First-principles data

According to PBE+D3(BJ), hexagonal WSSe (space group P-6m2) (P-6m2 configuration, 35% heteroatomic pairs) has an energy relative to the ordered P63mc structure of 5.097 meV/atom.

According to PBE, trigonal In3PAs2 (space group P3m1) (P3m1 configuration, 17% heteroatomic pairs) (remark: doubtful: it includes the strain energy of another functional's geometry) has an energy relative to the ordered P63mc structure of -0.290 meV/atom.

At the PET-OMat-S+D3(BJ) (machine-learned potential) level, trigonal WSeTe (space group P-3m1) (P-3m1 configuration, 25% heteroatomic pairs) shows an energy relative to the ordered P63mc structure of 2.250 meV/atom.

According to LDA, trigonal NbSiC2 (space group P3m1) (P3m1 configuration, 25% heteroatomic pairs) (remark: doubtful: it includes the strain energy of another functional's geometry) has an energy relative to the ordered P63mc structure of -106.1 meV/atom.

At the PBEsol level, Ga2AlN3 (space group P3m1) (P3m1 order with 33% unlike pairs) shows an energy relative to the ordered P63mc structure of -0.026 meV/atom.

According to TPSS, trigonal TaSiC2 (space group P3m1) (P3m1 configuration, 25% heteroatomic pairs) (remark: doubtful: it includes the strain energy of another functional's geometry) has an energy relative to the ordered P63mc structure of -84.46 meV/atom.

According to PBE, trigonal ZrSiC2 (space group P3m1) (P3m1 configuration, 25% heteroatomic pairs) (remark: doubtful: it includes the strain energy of another functional's geometry) has an energy relative to the ordered P63mc structure of -73.44 meV/atom.

According to r²SCAN+D3(BJ), trigonal Ga3PAs2 (space group P3m1) (P3m1 configuration, 17% heteroatomic pairs) (remark: doubtful: it includes the strain energy of another functional's geometry) has an energy relative to the ordered P63mc structure of -0.051 meV/atom.

According to PBEsol, trigonal Zn2MgO3 (space group P3m1) (P3m1 configuration, 33% heteroatomic pairs) has an energy relative to the ordered P63mc structure of -0.288 meV/atom.

At the r²SCAN level, trigonal SnSiC2 (space group P3m1) (P3m1 configuration, 25% heteroatomic pairs) (remark: doubtful: it includes the strain energy of another functional's geometry) shows an energy relative to the ordered P63mc structure of 18.20 meV/atom.

At the r²SCAN level, TaSSe (space group P-6m2) (remark: doubtful: it includes the strain energy of another functional's geometry) shows an energy relative to the ordered P63mc structure of 4.290 meV/atom.

According to RPBE, trigonal MgHgSe2 (space group P3m1) (P3m1 configuration, 38% heteroatomic pairs) (remark: doubtful: it includes the strain energy of another functional's geometry) has an energy relative to the ordered P63mc structure of -4.559 meV/atom.